When VFe2CoN (Pmmm) is calculated with MACE-MPA-0 (machine-learned potential), the ΔE_mix vs. P4/mmm VFe3N and P4/mmm VCo3N is 10.57 meV per atom.